{"compound": "rhombohedral InBNSb", "space_group": "R3m", "method": "PET-OMAD-S (machine-learned potential)", "cell volume per atom [Å³/atom]": 17.0}